Calculations on *WO(C2H5)F3 + *H → *WOF3 + *C2H6 on W(110) with rev-vdW-DF2 yield a W-C distance in the transition state (breaking bond) of 2.33 Å, a C-H distance in the transition state (forming bond) of 1.46 Å, a magnitude of the transition state's imaginary frequency (rigid slab) of 822 cm-1, a net Bader charge on the adsorbate in the transition state of -1.57 e and a zero-point correction to the forward barrier of 0.03 eV.